- Cs2AgNbS4 (space group Fddd, orthorhombic): HSE06, with r2SCAN's spin-orbit correction calculated band gap Eg in the photovoltaic cell 3.17 eV